Calculated properties

According to HSE06, Mg2OsH4 in Cmcm has a calculated bandgap of 2.29 eV.

At the r2SCAN level, Ce₂NiAs₂ in P6₃/mmc shows a volume per atom of 22.9 Å³ per atom.

According to r2SCAN+U, NiHAsO4·H2O in Cmc21 has a calculated Eg^dir of 4.02 eV.

According to r2SCAN+rVV10, LaScS3 in Pnma has a formation energy from the elements of -2.42 eV/atom.

At the r2SCANh level, NaLi₃SiS₄ in Cc shows a calculated bandgap of 4.83 eV.

At the r2SCAN+rVV10 level, Li₂SrCaH₆ in P4/mmm shows a mass density of 2.43 g/cc, a decomposition energy (negative if stable) of 20 meV per atom and a cohesive energy Ec of 2.74 eV/atom.

According to PBE+U, CaZnMn₂O₄ in Cmmm has a formation energy from the elements of -2.16 eV/atom.

At the r2SCAN level, Cs₂TlTaS₄ in Cmc2₁ shows a volume per atom of 34.7 Å³ per atom.

At the r2SCAN level, Ca₅ZnPb₃ in P6₃/mcm shows a mass density of 5.51 g/cc, a decomposition energy (negative if stable) of 52 meV per atom, a cohesive energy Ec of 2.85 eV/atom and a D(EF) of 0.73 per eV per atom.

According to r2SCAN linear response, mean field, CsFeSnSe₃ in Fmmm has a Néel temperature in the mean-field approximation (linear response) of 1536 K.

At the PBE level, RbCaU₂S₄ in R3̄m shows a formation energy from the elements of -1.50 eV/atom.

At the HSE06 level, Ruddlesden–Popper Cs₂SnI₂Cl₂ shows a calculated Eg^dir of 2.02 eV. As measured, it has a band gap of 2.62 eV.